Calculated properties

Si2N2O in Cmc21, Cr migration by the interstitial mechanism, path: the lowest for long-range travel along one line, charge +1 by hybrid DFT (HSE06) (remark: the supercell may bias an open shell's anisotropy; not checked against measurements) → strain derivative of the migration barrier for biaxial strain in the (001) plane (tensile positive) -84 meV/%, strain coefficient of the migration energy under uniaxial tension along [100] 5 meV/%
corundum (Al2O3), cobalt interstitial migration, path: the lowest for long-range travel along one line, charge +3 by hybrid DFT (HSE06) (remark: a change of spin could lower the barrier; the supercell may bias an open shell's anisotropy; not checked against measurements) → strain derivative of the migration barrier for biaxial strain in the (001) plane (tensile positive) -138 meV/%, min. dE_m/dε over orientations (uniaxial stress ∥ [100], tensile ε > 0) -67 meV/%, largest (most positive) strain coefficient of the migration energy among orientations, under uniaxial tension along [100] -37 meV/%
bixbyite Sc2O3, tungsten interstitial migration, path: the lowest for long-range travel, charge +2 by DFT (r2SCAN) (remark: the supercell may bias an open shell's anisotropy; not checked against measurements) → strain derivative of the migration barrier for biaxial strain in the (001) plane (tensile positive), minimum over orientations -144 meV/%, highest slope of migration energy vs. tensile biaxial strain in the (001) plane among hop orientations 138 meV/%, min. dE_m/dε over orientations (uniaxial stress ∥ [110], tensile ε > 0) -102 meV/%, largest (most positive) strain coefficient of the migration energy among orientations, under uniaxial tension along [110] 125 meV/%
ZrSiO4 in I4_1/amd, tungsten interstitial migration, path: the lowest for long-range travel along one line, charge +2 by DFT (r2SCAN) (remark: a change of spin could lower the barrier; the supercell may bias an open shell's anisotropy; not checked against measurements) → strain derivative of the migration barrier for biaxial strain in the (001) plane (tensile positive) -151 meV/%, min. dE_m/dε over orientations (uniaxial stress ∥ [100], tensile ε > 0) -79 meV/%, largest (most positive) strain coefficient of the migration energy among orientations, under uniaxial tension along [100] -65 meV/%
zincite (ZnO), iron interstitial migration, path: the lowest for long-range travel within one plane, charge +2 by hybrid DFT (HSE06) (remark: a rival form or path lies close; the supercell may bias an open shell's anisotropy; not checked against measurements) → strain derivative of the migration barrier for biaxial strain in the (001) plane (tensile positive) -30 meV/%, min. dE_m/dε over orientations (uniaxial stress ∥ [100], tensile ε > 0) -34 meV/%, largest (most positive) strain coefficient of the migration energy among orientations, under uniaxial tension along [100] 18 meV/%
CaF2 in Fm-3m, nitrogen interstitial migration, path: the lowest for long-range travel, charge -1 by DFT-PBEsol (remark: a rival form or path lies close; the supercell may bias an open shell's anisotropy; not checked against measurements) → strain derivative of the migration barrier for biaxial strain in the (001) plane (tensile positive), minimum over orientations -53 meV/%, highest slope of migration energy vs. tensile biaxial strain in the (001) plane among hop orientations -40 meV/%, min. dE_m/dε over orientations (uniaxial stress ∥ [110], tensile ε > 0) -28 meV/%, largest (most positive) strain coefficient of the migration energy among orientations, under uniaxial tension along [110] 4 meV/%